DFT results

formula & space group & case & functional & remark & surface energy [J/m²] & experiment \\
\hline
tetragonal SiO$_{2}$ (silica) & I4$_{1}$/amd & (100) face, d$_{slab}$ = 3.5 Å & rigid-ion Morse (force field) & - & 1.90 & SiO2 (phase not stated): mean surface energy = 0.307 J/m² (silica) \\
tetragonal Li$_{2}$ScInO$_{4}$ (100) & I$\bar{4}$m2 & d$_{slab}$ = 6.4 Å & SevenNet-0 (machine-learned potential) & - & 0.72 & - \\
Li2VAlO4 & Pmmn & (100) surface, 8.1 Å film & r2SCAN+D3(BJ) & doubtful: it includes the strain energy of another functional's geometry & 0.97 & - \\
V2RuCoGe2 & Pmn21 & (100) surface, 7.6 Å film & DFT (r2SCAN) & - & 1.86 & - \\
ZnO & F-43m & (110) surface, 9.8 Å film & DFT-PBE & - & 0.87 & - \\
monoclinic MoAs$_{2}$ (molybdenum diarsenide) & C2/m & (100) face, d$_{slab}$ = 3.9 Å & PET-OMAD-S (machine-learned potential) & - & 1.33 & - \\
orthorhombic Ba$_{2}$Sn (010) & Pnma & d$_{slab}$ = 8.5 Å & DFT-PBE & - & 0.47 & - \\
cubic ZrSiO$_{4}$ (zirconium silicate) & F$\bar{4}$3m & (110) face, d$_{slab}$ = 8.8 Å & DFT-PBEsol & - & 1.46 & - \\
LiF & Fm-3m & (110) surface, 4.3 Å film & DFT-PBE & doubtful: it includes the strain energy of another functional's geometry & 0.79 & LiF (Fm-3m): surface energy = 0.34 J/m² (single crystal, solid-vapour) \\
orthorhombic ordered Sn$_{0.5}$Si$_{0.5}$O$_{2}$ (010) & Cmmm & d$_{slab}$ = 6.4 Å & LAK & doubtful: it includes the strain energy of another functional's geometry & 1.23 & - \\
cubic Ba$_{2}$AgSb (110) & Fm$\bar{3}$m & d$_{slab}$ = 11.6 Å & DFT-PBE & doubtful: it includes the strain energy of another functional's geometry & 0.40 & - \\
YPdGe & F-43m & (110) surface, 4.5 Å film & DFT-PBE & - & 1.03 & - \\
rhombohedral SrCdF$_{4}$ (11$\bar{2}$0) & R$\bar{3}$m & d$_{slab}$ = 4.0 Å & DFT (LDA) & - & 0.67 & - \\
rhombohedral MgO$_{2}$ (magnesium peroxide) & R$\bar{3}$m & (11$\bar{2}$0) face, d$_{slab}$ = 6.3 Å & MACE-MPA-0 (machine-learned potential) & - & 1.34 & - \\
tetragonal LiAl$_{3}$ (100) & I4/mmm & d$_{slab}$ = 12.1 Å & PET-MAD-S 1.6 (machine-learned potential) & - & 1.00 & - \\
HfTiO4 & Pc & (010) surface, 15.0 Å film & DFT-PBE & - & 1.29 & - \\
rock-salt TlBr & Fm-3m & (110) surface, 9.3 Å film & PW91 & doubtful: it includes the strain energy of another functional's geometry & 0.11 & - \\
cubic NiMg (110) & Pm$\bar{3}$m & d$_{slab}$ = 6.4 Å & EAM (force field) & - & 0.82 & - \\
t-zirconia (100) & - & d$_{slab}$ = 5.4 Å & CHGNet 0.3.0 (machine-learned potential) & - & 1.28 & ZrO2 (tetragonal, P42/nmc): mean surface energy = 0.9 J/m² (nanostructure, surface enthalpy, nanocrystalline samples, area from XRD crystallite size, oxide melt solution calorimetry) \\
Ti2CN & R-3m & (10-10) surface, 3.5 Å film & rev-vdW-DF2 & doubtful: it includes the strain energy of another functional's geometry & 3.05 & - \\
L10 CoPt (110) & P4/mmm & d$_{slab}$ = 7.5 Å & DFT-PBEsol & - & 2.59 & - \\
theta-Al$_{2}$Cu (101) & I4/mcm & d$_{slab}$ = 3.8 Å & PBE+D4 & doubtful: it includes the strain energy of another functional's geometry & 1.56 & - \\
cubic sodium selenoantimonate (001) & - & d$_{slab}$ = 18.5 Å & revPBE+D3(BJ) & doubtful: it includes the strain energy of another functional's geometry & 0.55 & - \\
tetragonal K$_{2}$HgO$_{2}$ (100) & I4/mmm & d$_{slab}$ = 3.9 Å & DFT-PBEsol & - & 0.27 & - \\